Computed values

Crystal	System	Theory	Remark	Zero-point shift in the permeation activation energy relative to F<sub>2</sub>(g) [eV]
an extra F atom in amorphous W2C	mean over cells	r²SCAN	not checked against measurements; the search's rougher settings may have chosen the wrong site or path; the chain of hops may not join up in DFT; an unconverged hop may be higher; a learned potential made the glass	0.03